Computed values

- O vacancy near the interface in ZrO2/SiO2/Si(001), 2.3 Å into amorphous SiO2 from interface 3 (second SiO2/ZrO2 interface), site bonded to 2 Si: DFT-HSE06 (remark: one site in one model; shallow levels aren't counted; includes a wider rearrangement of the stack) stable charge with the Fermi level at the VBM of Si 2 e, stable charge with the Fermi level at the CBM of Si 0.00 e
- oxygen vacancy with added fluorine near the interface between Si4O5N2 and (001) silicon, d_int = 0.6 Å (in a-Si4O5N2, from interface #1): HISS (remark: one site in one model; shallow levels aren't counted) stable charge with the Fermi level at the VBM of Si 1 e, stable charge with the Fermi level at the CBM of Si -1 e